Calculated properties

We ran CCSD(T)//ωB97X-D3(BJ) on gaseous SnBr3I (name: tribromoiodotin) (remark: not checked against measurements) and found that its vertical IE is 10.15 eV, its ionization energy (adiabatic) is 9.81 eV and its adiabatic EA is 2.60 eV.
When the reaction AsH3(g) → AsH2* + H* (dissociative adsorption) at the two atoms of one dimer (bare Si and bare Si) on clean Si(001)-(2×1) surface with one C substituted just below the reaction site (lateral cell area of 2.36 nm²) is calculated with r2SCAN+rVV10, the As-Si bond length of the newly formed bond in the product is 2.38 angstrom and the H-Si bond length of the newly formed bond in the product is 1.49 angstrom.
We ran RPBE//rev-vdW-DF2 on the ZnI/Mo(110) adsorption system (remark: the same calculation in rev-vdW-DF2 missed its lab check; a bond is so stretched that an adsorbate may be little more than its pieces) and found that its formation energy referenced to solid Zn and gas-phase HI and H$_2$ is -2.22 eV.
When Mo(HCl)(NH)Cl$_4$* dissociation to Mo(NH)Cl$_4$* + HCl* on β-Mo$_2$N(001) (Mo/N termination) is calculated with RPBE//rev-vdW-DF2 (remark: this method puts whole depositions too far uphill), the reaction energy relative to isolated adsorbed species, without coadsorbate interactions is -1.45 eV.
We ran PBEsol on Pca21-phase ZrO$_2$ doped with 6.25% Y and 3.12% Ge (cation-site basis) and containing 1.56% compensating O vacancies (O-site basis) (σ = 0, Zr$_{29}$Y$_2$GeO$_{63}$ SQS (one configuration), homogeneous P reversal through P4_2/nmc) (remark: the same calculation in r2SCAN+rVV10 missed its lab check; real films switch at far lower fields) and found that its forward intrinsic coercive field (maximum-slope estimate from the switching path) is 8.9 MV/cm and its intrinsic coercive field from max. dE/dP along the path, backward switching is 6.2 MV/cm.
We ran r2SCAN+rVV10//rev-vdW-DF2 on the reaction CCN* → CN* + C* on Si-terminated NiSi2(111) (remark: the same calculation in rev-vdW-DF2 missed its lab check) and found that its activation energy from the adsorbed reactant is 2.31 eV.
We ran ωB97M-V//ωB97X-D3(BJ) on the gas-phase dissociation RuCl3(NH2)⁺ → RuCl3 + NH2⁺ (remark: not checked against measurements) and found that its dissociation energy (T = 0 K) is 4.46 eV.
We ran RPBE on rescaled r2SCAN geometries on a self-supporting film (orientation (110), thickness 1.41 nm) of CuAl$_2$ [I4/mcm] (13-layer slab, Al-terminated on both sides, outermost Al–Al interlayer spacing 1.35 Å before relaxation) and found that its density of states at the Fermi level is 0.362 states/(eV atom).
We ran PBE0-D3(BJ)/SMD//B3LYP-D4 on Si-C bond breaking by HF in the water-solvated Si(OH)$_2$F-CH$_3$ cluster model of a low-permittivity organosilicate (3 extra explicit H2O, [etchant] = 1 M, associative pathway) (remark: this method missed its lab check) and found that its largest free energy barrier at 25 °C measured from the reactants or any preceding minimum is 148.7 kJ mol⁻¹ and its per-bond log10 TST rate (rate in s⁻¹) for 1 M etchant at T = 25 °C is -13.3.
We ran r2SCAN on an O atom (bonded to 1 In, 1 Ga and 2 Zn; 2.26 Å from the defect) at an O vacancy (charge 0; the missing O was bonded to 1 Ga and 3 Zn; nearest metals Zn at 2.1 Å, Zn at 2.1 Å, Zn at 2.5 Å, Ga at 2.6 Å and Ga at 3.1 Å) in amorphous oxide with a metal composition of In:Ga:Zn = 1:3:6 (remark: such values missed their lab check; a learned potential made the glass; the sign means little, as η is near 1) and found that its ¹⁷O NMR quadrupolar coupling parameter C_Q is -0.53 MHz and its EFG asymmetry parameter η is 0.99.
When a C atom (in C4F5; bonded to F and C, and to N of the surface) of reacted hexafluorobutadiene (split into C4F5 (on N) and F (on Si)) on amorphous Si3N4 with 4.3 NH2 and 4.3 NH per nm² (coverage 0.86 per nm²) is calculated with r2SCAN ΔSCF on r2SCAN+rVV10 geometries (remark: its lab check passed, but had no case like this; one small patch, and a learned potential made the glass; the surface is metastable, as it has a lower form; other products may be lower), the C 1s core-electron binding energy (CEBE) from the adsorbate-free substrate's vacuum level on a scale anchored to one measured line is 292.10 eV.
We ran r2SCAN+rVV10 on rutile TiO2 with 2 Al for Ti and 1 O vacancy in 16 formula units (lowest arrangement found, (001) film at +2% biaxial strain, space group Cm, the ideal rutile cell's axes a ≤ b) (remark: not checked against measurements; the rutile cell can't hold a distortion that may lower it) and found that its unit-cell dimension a is 4.660 angstrom, its b is 4.660 angstrom, its c lattice parameter is 2.908 angstrom, its formula-unit volume is 31.57 Å3 and its largest departure of a unit-cell angle from 90° is 1.1 degrees.
When gaseous W(N2)⁻ (quartet, anion of: (dinitrogen)tungsten) is calculated with ωB97X-D3(BJ) (remark: a ground state's spin is unsure), the mode 1 harmonic frequency (4 modes sorted low to high) is 326 cm-1, the mode 2 harmonic frequency (4 modes sorted low to high) is 329 cm-1, the mode 3 harmonic frequency (4 modes sorted low to high) is 426 cm-1 and the mode 4 harmonic frequency (4 modes sorted low to high) is 1884 cm-1.
We ran r2SCAN on F on O's site in amorphous In-Ga oxide (In:Ga = 3:1) (charge +1, as a fluoride ion, with F bonded to In at 2.21 Å, In at 2.27 Å) (remark: a learned potential made the glass) and found that its highest harmonic vibrational frequency of the defect atoms (host fixed) is 323 cm-1 and its Bader charge of that F is -0.81 e.
When a free-standing (101) film of 6 cation layers cut from rutile (P42/mnm) SnO2 (with 1 × (O replaced by 2 F) on each face per 27 Å² cell) is calculated with r2SCAN+rVV10 (remark: not checked against measurements), the specific surface energy (mean of both faces, relative to the crystal and free HF and H2O at 0 K) is 0.78 J/m2, the energy relative to the bulk rutile (P42/mnm) phase and free HF and H2O at 0 K is 221.3 meV per cation, the ΔE per O → 2 F exchange vs. the bare slab (HF in, H$_2$O out, negative if favorable) is -1.950 eV, the abs. face-to-face vacuum-level offset is 0.00 eV and the IE shift vs. bare film (from bulk E$_v$, avg. of both faces) is 1.32 eV.
We ran transition-state theory on RPBE//r2SCAN+rVV10 on the etch step *RuF4 + *F → RuF5(g) (the Ru is an adatom, and takes F from the terrace) on Ru(0001) with 8.9 F/nm² on the terrace (A = 1.01 nm² per surface cell) (remark: not checked against measurements; the products lie above the transition state) and found that its log10 of the barrier-crossing rate constant in s⁻¹ from the initial state, 25 °C is 5.0, its log10 of the barrier-crossing rate constant in s⁻¹ from the initial state, 250 °C is 8.5 and its log10 of the barrier-crossing rate constant in s⁻¹ from the initial state, 600 °C is 10.4.
When diffusion of subsurface H toward the Si-terminated tetragonal WSi$_2$(112) surface (the most weakly bound atom of an adsorbed layer of 9.7 H atoms/nm² (8 per cell), with the others left on the surface, from its most stable site 2.15 to 4.3 Å deep to that up to 2.15 Å deep, no tunneling) is calculated with RPBE + harmonic transition-state theory on rescaled rev-vdW-DF2 geometries and vibrations (remark: not checked against measurements), the log10 k (k in s⁻¹) at 200 °C is 13.0, the log10 k (k in s⁻¹) at 300 °C is 13.1 and the log10 k (k in s⁻¹) at 400 °C is 13.1.
When C$_{Si}$–H$_{i}$ in Si (charge +1, C3v symmetry, local vibrational mode: the 3rd highest of 4, 2-fold degenerate) is calculated with r2SCAN, the Δω$_{harm}$ (H→D at the defect) is -47.1 cm-1, the ratio of harmonic wavenumbers before and after replacing the H atom in the defect with deuterium is 1.084 and the harmonic isotope shift ν(¹³C) − ν(¹²C) for substitution of the defect C atom is -15.8 cm-1.
We ran r2SCAN+rVV10 on Hf$_{0.5}$Zr$_{0.5}$O$_2$ in the polar orthorhombic Pca2_1 structure doped with Ge at 6.25% of cation sites and containing uncompensated O vacancies at 1.56% of O sites (zero external stress, random alloy modelled by one Hf$_{15}$Zr$_{15}$Ge$_2$O$_{63}$ SQS) and found that its volume per cation is 33.52 Å3 and its average polar anion displacement relative to the fluorite structure is 0.247 angstrom.
When the point defect Al$_{Y}$ in cubic Y$_2$O$_3$ [Ia$\bar{3}$] (charge 0, on the Y site with 6 O at 2.25 to 2.33 Å, atom: Y with 6 O at 2.22 to 2.45 Å, 3.9 Å from the defect) is calculated with r2SCAN ΔSCF (remark: such values missed their lab check, which had only other elements), the yttrium 3d core-electron binding energy minus its value at the same site in the defect-free lattice is 0.30 eV, the Y 3d core-level binding energy shift relative to the average over Y sites in the perfect crystal is 0.27 eV, the initial-state contribution to the Y 3d core-level shift relative to the same site in the perfect crystal is 0.32 eV and the final-state relaxation contribution to the Y 3d BE shift from the perfect-lattice value at the same site is -0.02 eV.
When the etch step NF3(g) → 3 F (each on 1 Ti) + N (on 2 Si and 1 Ti) (NF3 breaking its N-F bond) on bare C54-TiSi2(001) (1.57 nm² cell) is calculated with rev-vdW-DF2//r2SCAN+rVV10 (remark: not checked against measurements; the surface is metastable, as it has a lower form), the reactant adsorption energy before reaction (negative means binding) is -0.48 eV.
We ran r2SCAN-D4/SMD//B3LYP-D4 on the aqueous cleavage of the Sn-O bond of Sn(OH)3-OGa(OH)2(H2O) (a cluster model of an oxide of In, Ga, Zn or Sn, such as IGZO or ITO) by HF2⁻ (with 3 more explicit water molecules and 1 mol dm⁻³ etchant, entering group attaches to the metal first, not the most favourable route found) (remark: this method missed its lab check; the metal has fewer neighbors than in many solids, so may react far more easily than its film; the metal may hold too few waters; ωB97M-V's barriers on metals are below measured ones; forms with a further bridge, which can be much lower, were left out) and found that its largest free energy barrier at 25 °C measured from the reactants or any preceding minimum is 56.9 kJ mol⁻¹.
We ran r2SCAN-D4/SMD//B3LYP-D4 on H$_2$SO$_4$-mediated In–P bond scission in the InP model cluster In(OH)$_2$(H$_2$O)-PH$_2$ in water (microsolvated by 3 additional waters, etchant at 1 mol L⁻¹ with its components already associated, alternative to the lowest-energy path found, new group first adds to the metal) (remark: this method missed its lab check; the metal has fewer neighbors than in many solids, so may react far more easily than its film; the metal may hold too few waters; ωB97M-V's barriers on metals are below measured ones) and found that its largest free energy barrier at 25 °C measured from the reactants or any preceding minimum is 77.2 kJ mol⁻¹.
When the gas-phase dissociation AlH(NH2)⁺ → Al(NH2)⁺ + H is calculated with ωB97M-V//ωB97X-D3(BJ) (remark: not checked against measurements), the dissociation energy (T = 0 K) is 3.38 eV.
We ran r2SCAN on a Zn atom (bonded to 5 O at 2.00 to 2.19 Å) in amorphous In-Zn oxide (In:Zn = 1:5) (defect-free, quenched sample 2) (remark: such values missed their lab check; a learned potential made the glass) and found that its ⁶⁷Zn quadrupole coupling C_Q (eQV_zz/h) is -9.2 MHz and its EFG asymmetry parameter η is 0.69.
We ran binary-encounter-Bethe (BEB) theory on Hartree-Fock orbitals with an ωB97M-V threshold on gaseous GaI (name: gallium monoiodide) (remark: not checked against measurements) and found that its total electron-impact ionization cross section Q$_{ion}$(10 eV) is 0.242 Å², its total electron-impact ionization cross section Q$_{ion}$(12 eV) is 1.56 Å², its total electron-impact ionization cross section Q$_{ion}$(15 eV) is 3.37 Å², its total electron-impact ionization cross section Q$_{ion}$(20 eV) is 5.66 Å², its total electron-impact ionization cross section Q$_{ion}$(30 eV) is 7.93 Å² and its total electron-impact ionization cross section Q$_{ion}$(50 eV) is 9.05 Å².
We ran ωB97X-D3(BJ) on gaseous Si(SiH3)F2 (name: difluoro(silyl)silicon) and found that its Hirshfeld partial charge on the central silicon atom is 0.34 e, its q$_{Hirshfeld}$(SiH3) is 0.06 e, its Hirshfeld charge per F atom is -0.20 e, its Hirshfeld spin population on the central Si atom is 0.69, its Hirshfeld spin population of the silyl group is 0.19 and its Hirshfeld spin density on each fluorine atom is 0.06.
When SiH$_2$I$_2$(ads) → SiHI$_2$(ads) + H(ads) on Si-terminated RhSi(011) (MnP type, axes b < a < c) is calculated with rev-vdW-DF2 (remark: not checked against measurements), the reaction energy relative to isolated adsorbed species, without coadsorbate interactions is -1.41 eV.
When a substitutional C impurity at the Dy site in dysprosia (Dy<sub>2</sub>O<sub>3</sub>) [Ia-3, no. 206] (on the 24d site with 6 O neighbours at a mean 2.28 Å) is calculated with r2SCAN with HSE06 band edges (remark: a charge may not be stable; the host's gap may be too narrow; this method missed its lab check; 4f levels left out), the ε(1-/2-) − E$_v$ is 5.03 eV, the E$_c$ − ε(1-/2-) is 0.43 eV, the ε(2-/3-) − E$_v$ is 5.07 eV and the E$_c$ − ε(2-/3-) is 0.38 eV.
We ran r2SCAN ΔSCF on r2SCAN+rVV10 geometries on a Ta atom (bonded to 5 N, and to 2 Al of the surface) of intact adsorbed Ta(NMe2)5 on bare (110) face of RuAl (areal coverage of 1.00 per square nanometer) (remark: not checked against measurements; at best metastable, as a reacted form is lower; less sure for a transition metal in a compound) and found that its core-level Ta 4f7/2 binding-energy shift (relative to Ta bonded to 5 N in gaseous Ta(NMe2)5, after adding the adsorbate-free surface's work function) is -0.20 eV, its initial-state part of the Ta 4f7/2 shift (relative to Ta bonded to 5 N in gaseous Ta(NMe2)5, after adding the adsorbate-free surface's work function) is 2.23 eV and its final-state (screening) part of the Ta 4f7/2 shift (relative to Ta bonded to 5 N in gaseous Ta(NMe2)5, after adding the adsorbate-free surface's work function) is -2.43 eV.
When Si-H bond cleavage in Si(GeH$_3$)$_2$(OH)-H (a cluster model of SiGe) by F⁻ in aqueous solution (3 extra explicit H2O, [etchant] = 1 M, associative pathway) is calculated with ωB97M-V/SMD//B3LYP-D4 (remark: this method missed its lab check; in ωB97M-V/SMD it lies below a neighboring minimum, so is no barrier from that side), the ΔG(separated reactants → TS3) at 25 °C with 2 H transfers in TS3 is 83.6 kJ mol⁻¹.
We ran r2SCAN on r2SCAN+rVV10 geometries on a C atom (bonded to 3 F and C; one of 2 alike) of intact adsorbed hexafluoroacetylacetone (enol) on bare TiN(100) (coverage 0.86 per nm²) (remark: at best metastable, as a reacted form is lower) and found that its ground-state QTAIM charge of C is 1.77 e, its Bader charge on C in the core-hole state, including the charge of the hole is 0.75 e, its increase in the adsorbate's Bader electron population with the core hole (an overestimate of the charge transfer) is 0.55 and its initial-state ΔBE(C 1s) range across like atoms (max − min) is 0.29 eV.